Simulation summary

We ran r2SCAN on a Li dopant on a Si site in GeSi₃ (space group P-4m2, tetragonal) (ordered alloy, Wyckoff 2g, site coordination 2 Si + 2 Ge, d_avg = 2.38 Å) (remark: this charge state isn't settled) and found that its d_min(Li–Si), q = -1 is 2.34 Å and its Li displacement from the ideal lattice site, charge state -1 is 0.32 Å.